Within r²SCAN, HfZrRuTe (space group P4/nmm) is found to have a largest atomic moment of 0.68 μB, a magnetisation of 0.09 T, a size of the spin polarisation at Fermi level of 10 % and a lead of parallel spins over the best other order of 7 meV per magnetic atom.
Within r²SCAN, CaLa$_2$Th(BO$_3$)$_4$ (space group P$\bar{1}$) is found to have a net moment of 0.0 μB/atom.
Within phonons alone in r²SCAN, at 300 K, Sc$_4$MgB$_4$ON$_2$ (space group R3m) is found to have a mean free path of electrons at 300 K in r2SCAN, with any correction for spin-orbit coupling of 5.4 nm and a phonon-limited resistivity at 300 K in r2SCAN, with any correction for spin-orbit coupling of 57.64 μΩ cm.
Within r²SCAN, NiBe$_2$Al$_4$ (space group Cmcm) is found to have a density of 3.40 g/cm³, an energy above competing phases of 113 meV/atom, a cohesive energy of 3.94 eV/atom and a states at Fermi level of 0.26 per eV per atom.
LaMo$_3$O$_6$ (space group P$\bar{1}$) (temperature: 900, bands: hse06, carriers: electrons, doping: 19) was studied in perturbation theory (r²SCAN), where its electronic permittivity, as AMSET was given it equals 9.1.
Within r²SCAN+rVV10, the (011) surface of Sb3O3(BO3) (space group P21) is found to have a surface energy of 0.2 J/m2.
Within r²SCAN, Sr2LaAlGe2O9 (space group Cmcm) is found to have a bulk modulus of 85 GPa.
Nb$_6$SnAs (space group F4$_1$32) was studied in r²SCAN+rVV10, where its energy of formation equals -0.4 eV/atom.
Within r²SCAN, Sc2ZrTe2 (space group I4/mmm) is found to have a density of 5.28 g/cm³, an energy above competing phases of 159 meV/atom, a cohesive energy of 4.57 eV/atom and a states at Fermi level of 0.75 per eV per atom.
Within strained cells' levels (r²SCAN, without spin-orbit coupling), CaPbSnTe$_3$ (space group Imm2) (temperature: 600, bands: hse06, carriers: holes, doping: 19) is found to have a holes' deformation potential of 2.3 eV.
Within r²SCAN, SrSnN2 (space group P212121) is found to have a net moment of 0.0 μB/atom.
Within Meep, on r²SCAN with the gap of G0W0@r²SCAN, Sr$_4$Ca$_5$MgTe$_{10}$ (space group R$\bar{3}$m) (gap: G0W0, wavelength: 248, period: 100, width: 30, height: 150) is found to have a wire-grid extinction ratio at 248 nm of 33.2 dB and a wire-grid transmittance at 248 nm of 36 %.
Within r²SCAN, an upper bound, Cs$_5$BiMo$_4$O$_{16}$ (space group C2/c) is found to have a depth of the polar well of 0.0 meV per atom and a barrier to reversing the polarisation of 0.0 meV per atom.
spinel Cu$_2$GeO$_4$ was studied in r²SCAN+U, where its energy of formation equals -1.3 eV/atom.
Within r²SCAN, CsHgAlSe$_3$ (space group C2/c) is found to have a net moment of 0.0 μB/atom.
the rhombohedral DyNi3Al9 (11-29) surface (space group R32) (NM calculation) was studied in r²SCAN, where its surface energy equals 1.8 J/m2.
the NaCu$_2$Ga$_8$ (001) surface (space group I4/mmm) was studied in r²SCAN, where its work function equals 3.3 eV.
SmMoO3 (space group Pnma) was studied in r²SCAN+U (remark: 4f moments left out), where its largest atomic moment equals 1.68 μB, its magnetisation equals 0.00 T and its lead of parallel spins over the best other order equals -67.1 meV per magnetic atom.
Re$_2$C (space group R3m) was studied in vdW-DF-cx, where its density equals 18.44 g/cm³, its energy above competing phases equals 125 meV/atom and its states at Fermi level equals 0.37 per eV per atom.
Ge(TeO$_3$)$_2$ (space group P$\bar{3}$) was studied in HSE06+D3, where its net moment equals 0.0 μB/atom.
Within r²SCAN+rVV10, GeSi (space group P3$_1$12) is found to have a density of 3.65 g/cm³, an energy above competing phases of 78 meV/atom and a cohesive energy of 4.36 eV/atom.
Ta$_2$NbN$_3$ (space group P$\bar{6}$2m) was studied in r²SCAN, where its bulk modulus equals 323 GPa.
Ni3SiO6 (space group R3) (double counting: following, bands: r2scan, kelvin: 600, wavelength: 633) was studied in r²SCAN+DMFT at 600 K with no U on the anions, paramagnetic, at long wavelengths, where its long-wave refractive index by DMFT equals 2.95.
K$_5$AlO$_4$ (space group P2$_1$/c) (temperature: 300) was studied in Boltzmann equation in r²SCAN, where its mean lattice thermal conductivity in r2SCAN at 300 K equals 1.1 W/(m K), its lattice thermal conductivity in its worst direction at 300 K by the Boltzmann equation in r2SCAN equals 0.94 W/(m K), its ratio of the best direction's lattice thermal conductivity to the worst's at 300 K by the Boltzmann equation in r2SCAN equals 1.38, its mean width of the phonons, as a share of their frequency, at 300 K by the Boltzmann equation in r2SCAN equals 4.62 % and its share of the lattice thermal conductivity that is tunnelling between modes at 300 K by the Boltzmann equation in r2SCAN equals 37.72 %.
CuSi$_2$ (space group Fm$\bar{3}$m) was studied in r²SCAN, where its spin polarisation of the current, negative for the minority spin equals 0.00 %, its lowest plasma frequency of any direction equals 8.84 eV, its highest plasma frequency of any direction equals 8.84 eV, its resistivity times mean free path equals 7.5 10⁻¹⁶ Ω m², its resistivity times mean free path, along the best axis equals 7.5 10⁻¹⁶ Ω m² and its resistivity times mean free path, along the worst axis equals 7.5 10⁻¹⁶ Ω m².
the KBaHfWO$_6$ (110) surface (space group F$\bar{4}$3m) was studied in r²SCAN+rVV10, where its surface energy equals 1.8 J/m2.
RuSi (space group F-43m) was studied in HSEsol, where its static permittivity equals 48.
Within r²SCAN, BeB$_2$C$_2$ (space group Pmmn) (temperature: 300) is found to have a lattice thermal conductivity in its best direction at 300 K by the Boltzmann equation in r2SCAN of 162.35 W/(m K), a mean lattice thermal conductivity with one isotope of each element at 300 K by the Boltzmann equation in r2SCAN of 129.99 W/(m K), a share of the heat-carrying phonons' scattering that is by four-phonon collisions at 300 K by the Boltzmann equation in r2SCAN of 3.5 %, a free path beyond which half of the heat is carried at 300 K by the Boltzmann equation in r2SCAN of 180.8 nm, a lattice thermal conductivity along a at 300 K by the Boltzmann equation in r2SCAN of 41.57 W/(m K) and a lattice thermal conductivity along b at 300 K by the Boltzmann equation in r2SCAN of 162.35 W/(m K).
Within r²SCAN, Ge$_3$P$_4$ (space group P$\bar{4}$3m) is found to have a volume of 20 Å³/atom.
La4Tl3 (space group R-3) was studied in r²SCAN, where its net moment equals 0.0 μB/atom.
Within r²SCAN, the Sc$_3$Ru$_4$Sn (211) surface (space group P4/mmm) is found to have a work function of 3.5 eV.
Within r²SCAN+rVV10, Hf$_2$BBi (space group P6$_3$/mmc) is found to have a density of 12.60 g/cm³, an energy above competing phases of -15 meV/atom, a cohesive energy of 6.16 eV/atom and a states at Fermi level of 0.46 per eV per atom.